Computed values

compound; space group; system; method; remark; result
Ba2AgCuS2F2; P-4m2, tetragonal; holes in the valence band; r²SCAN + spin-orbit coupling; -; "Seebeck coefficient at 900 K and a carrier concentration of 1e+18 cm⁻³ 746 μV K⁻¹; Seebeck coefficient at 900 K and a carrier concentration of 1e+19 cm⁻³ 548 μV K⁻¹; Seebeck coefficient at 900 K and a carrier concentration of 1e+20 cm⁻³ 350 μV K⁻¹; Seebeck coefficient at 900 K and a carrier concentration of 1e+21 cm⁻³ 155 μV K⁻¹"
Ca4BiAsO; I4mm, tetragonal; holes in the valence band; HSE06 + spin-orbit coupling; -; "Seebeck coefficient at 900 K and a carrier concentration of 1e+18 cm⁻³ 547 μV K⁻¹; Seebeck coefficient at 900 K and a carrier concentration of 1e+19 cm⁻³ 352 μV K⁻¹; Seebeck coefficient at 900 K and a carrier concentration of 1e+20 cm⁻³ 177 μV K⁻¹; Seebeck coefficient at 900 K and a carrier concentration of 1e+21 cm⁻³ 82 μV K⁻¹"
Rb2AgPS4; P-1, triclinic; holes in the valence band; r²SCAN + spin-orbit coupling; -; "Seebeck coefficient at 900 K and a carrier concentration of 1e+18 cm⁻³ 779 μV K⁻¹; Seebeck coefficient at 900 K and a carrier concentration of 1e+19 cm⁻³ 581 μV K⁻¹; Seebeck coefficient at 900 K and a carrier concentration of 1e+20 cm⁻³ 382 μV K⁻¹; Seebeck coefficient at 900 K and a carrier concentration of 1e+21 cm⁻³ 184 μV K⁻¹"
Cu2Ga2TeS3; C2, monoclinic; holes in the valence band; HSE06 + spin-orbit coupling; -; "Seebeck coefficient at 900 K and a carrier concentration of 1e+18 cm⁻³ 729 μV K⁻¹; Seebeck coefficient at 900 K and a carrier concentration of 1e+19 cm⁻³ 531 μV K⁻¹; Seebeck coefficient at 900 K and a carrier concentration of 1e+20 cm⁻³ 338 μV K⁻¹; Seebeck coefficient at 900 K and a carrier concentration of 1e+21 cm⁻³ 169 μV K⁻¹"
CaSn2S3; I4/mmm; holes; HSE06 + spin-orbit coupling; -; "Seebeck coefficient at 900 K and a carrier concentration of 1e+18 cm⁻³ 122 μV K⁻¹; Seebeck coefficient at 900 K and a carrier concentration of 1e+19 cm⁻³ 282 μV K⁻¹; Seebeck coefficient at 900 K and a carrier concentration of 1e+20 cm⁻³ 164 μV K⁻¹"
lanthanum molybdenum nitride (LaMoN3); R3c, rhombohedral; free carriers (electrons); r²SCAN + spin-orbit coupling; The undoped crystal's own electrons and holes change the coefficient by 10 μV/K or more up to 10¹⁸ per cm³ at 900 K, and the second set's often at heavier doping and lower temperature too. Those values hang on the gap, and on giving electrons and holes the same relaxation time. r2SCAN usually makes a gap too narrow. HSE06 gives these bands a gap of 1.91 eV; "Seebeck coefficient at 900 K and a carrier concentration of 1e+18 cm⁻³ -769 μV K⁻¹; Seebeck coefficient at 900 K and a carrier concentration of 1e+19 cm⁻³ -591 μV K⁻¹; Seebeck coefficient at 900 K and a carrier concentration of 1e+20 cm⁻³ -394 μV K⁻¹; Seebeck coefficient at 900 K and a carrier concentration of 1e+21 cm⁻³ -205 μV K⁻¹"
yttrium molybdate; Pba2, orthorhombic; holes in the valence band; r²SCAN + spin-orbit coupling; The holes are so heavy that they may hop rather than move in bands, which the calculation assumes; "Seebeck coefficient at 900 K and a carrier concentration of 1e+18 cm⁻³ 887 μV K⁻¹; Seebeck coefficient at 900 K and a carrier concentration of 1e+19 cm⁻³ 689 μV K⁻¹; Seebeck coefficient at 900 K and a carrier concentration of 1e+20 cm⁻³ 490 μV K⁻¹; Seebeck coefficient at 900 K and a carrier concentration of 1e+21 cm⁻³ 290 μV K⁻¹"
LiIn(IO3)4; P-1, triclinic; free carriers (electrons); HSE06 + spin-orbit coupling; -; "Seebeck coefficient at 900 K and a carrier concentration of 1e+18 cm⁻³ -706 μV K⁻¹; Seebeck coefficient at 900 K and a carrier concentration of 1e+19 cm⁻³ -508 μV K⁻¹; Seebeck coefficient at 900 K and a carrier concentration of 1e+20 cm⁻³ -312 μV K⁻¹; Seebeck coefficient at 900 K and a carrier concentration of 1e+21 cm⁻³ -128 μV K⁻¹"